r²SCAN+rVV10 gives NaCdSe (space group P-1) a per-atom electron population of the occupied Cd(4d) states of 10, an occupied Cd 4d band center relative to the valence band maximum of -8.50 eV, a per-atom electron population of the occupied Se(4p) states of 5.3 and an occupied Se 4p band center relative to the valence band maximum of -2.46 eV.
r²SCAN+rVV10 predicts that C9H11Cl2NO2 (space group No. 12) has a per-atom electron population of the occupied N(2p) states of 3.8, an occupied N 2p band center relative to the valence band maximum of -5.28 eV, a per-atom electron population of the occupied Cl(3p) states of 5.1 and an occupied Cl 3p band center relative to the valence band maximum of -2.46 eV.
r²SCAN+rVV10 gives Bi2CLa4 (space group No. 11) a per-atom electron population of the occupied La(5d) states of 2.0, a per-atom electron population of the occupied La(4f) states of 0.2, a normalized first moment of the occupied La 4f projected density of states about EF of -1.83 eV, a per-atom electron population of the occupied C(2p) states of 2.9, a normalized first moment of the occupied C 2p projected density of states about EF of -2.25 eV and a per-atom electron population of the occupied Bi(6s) states of 1.6.
r²SCAN gives Ga4La3Zn2 (space group No. 12) a per-atom electron population of the occupied La(5d) states of 2.1, a normalized first moment of the occupied La 5d projected density of states about EF of -1.76 eV, a per-atom electron population of the occupied La(4f) states of 0.1, a normalized first moment of the occupied La 4f projected density of states about EF of -1.23 eV, a per-atom electron population of the occupied Zn(3d) states of 9.9 and a normalized first moment of the occupied Zn 3d projected density of states about EF of -7.23 eV.
r²SCAN predicts that BaCa3Zn2 (space group No. 99) has a per-atom electron population of the occupied Ba(5p) states of 6.0, a normalized first moment of the occupied Ba 5p projected density of states about EF of -14.20 eV, a per-atom electron population of the occupied Zn(3d) states of 10 and a normalized first moment of the occupied Zn 3d projected density of states about EF of -7.09 eV.
r²SCAN+rVV10 predicts that C12H12F3NO3S (space group No. 1) has a per-atom electron population of the occupied C(2p) states of 2.7, an occupied C 2p band center relative to the valence band maximum of -4.52 eV, a per-atom electron population of the occupied H(1s) states of 0.7, an occupied H 1s band center relative to the valence band maximum of -4.85 eV, a per-atom electron population of the occupied O(2p) states of 4.7 and an occupied O 2p band center relative to the valence band maximum of -3.05 eV.
r²SCAN gives CdO12Tl4U3 (space group No. 229) a per-atom electron population of the occupied U(6d) states of 1.8, an occupied U 6d band center relative to the valence band maximum of -3.80 eV, a per-atom electron population of the occupied U(5f) states of 2.5, an occupied U 5f band center relative to the valence band maximum of -2.14 eV, a per-atom electron population of the occupied O(2p) states of 4.6 and an occupied O 2p band center relative to the valence band maximum of -2.31 eV.
r²SCAN gives FrO8 (space group No. 71) a per-atom electron population of the occupied O(2p) states of 3.9 and an occupied O 2p band center relative to the valence band maximum of -6.10 eV.
r²SCAN predicts that Eu4LuS12Sn3 (space group No. 26) has a per-atom electron population of the occupied Sn(5s) states of 1.2, a normalized first moment of the occupied Sn 5s projected density of states about EF of -8.81 eV, a per-atom electron population of the occupied Sn(5p) states of 1.9, a per-atom electron population of the occupied S(3p) states of 4.6 and a normalized first moment of the occupied S 3p projected density of states about EF of -3.19 eV.
r²SCAN+rVV10 gives C12H12MnN10O2S2 (space group No. 14) a per-atom electron population of the occupied N(2p) states of 3.1, an occupied N 2p band center relative to the valence band maximum of -5.38 eV, a per-atom electron population of the occupied H(1s) states of 0.5, an occupied H 1s band center relative to the valence band maximum of -7.84 eV, a per-atom electron population of the occupied S(3p) states of 4.4 and an occupied S 3p band center relative to the valence band maximum of -2.62 eV.
r²SCAN gives AgCa3Rh2 (space group No. 123) a per-atom electron population of the occupied Rh(4d) states of 9.0, a normalized first moment of the occupied Rh 4d projected density of states about EF of -1.53 eV, a per-atom electron population of the occupied Ag(4d) states of 9.9 and a normalized first moment of the occupied Ag 4d projected density of states about EF of -4.89 eV.
r²SCAN+rVV10 gives CePu2Rb3S6 (space group No. 12) a per-atom electron population of the occupied Pu(5f) states of 5.3, an occupied Pu 5f band center relative to the valence band maximum of -1.14 eV, a per-atom electron population of the occupied S(3p) states of 4.8 and an occupied S 3p band center relative to the valence band maximum of -3.16 eV.
r²SCAN gives AlCe2Ru2 (space group No. 64) a per-atom electron population of the occupied Ce(5d) states of 2.5, a normalized first moment of the occupied Ce 5d projected density of states about EF of -2.34 eV, a per-atom electron population of the occupied Ce(4f) states of 1.0, a normalized first moment of the occupied Ce 4f projected density of states about EF of -1.19 eV, a per-atom electron population of the occupied Ru(4d) states of 7.3 and a normalized first moment of the occupied Ru 4d projected density of states about EF of -2.43 eV.
r²SCAN gives H14O2Sr9 (space group No. 147) a per-atom electron population of the occupied O(2p) states of 5.4, an occupied O 2p band center relative to the valence band maximum of -1.03 eV, a per-atom electron population of the occupied H(1s) states of 1.6 and an occupied H 1s band center relative to the valence band maximum of -1.08 eV.
r²SCAN predicts that tetragonal zirconium oxide sulfide (space group No. 129) has a per-atom electron population of the occupied Zr(4d) states of 2.0, an occupied Zr 4d band center relative to the valence band maximum of -3.97 eV, a per-atom electron population of the occupied O(2p) states of 4.9, an occupied O 2p band center relative to the valence band maximum of -4.49 eV, a per-atom electron population of the occupied S(3p) states of 4.6 and an occupied S 3p band center relative to the valence band maximum of -2.72 eV.
r²SCAN predicts that Ta4RuC2 (space group Cmcm) has a per-atom electron population of the occupied Ta(5d) states of 3.8, a normalized first moment of the occupied Ta 5d projected density of states about EF of -3.51 eV, a per-atom electron population of the occupied Ru(4d) states of 7.3, a normalized first moment of the occupied Ru 4d projected density of states about EF of -3.14 eV, a per-atom electron population of the occupied C(2p) states of 3.3 and a normalized first moment of the occupied C 2p projected density of states about EF of -4.85 eV.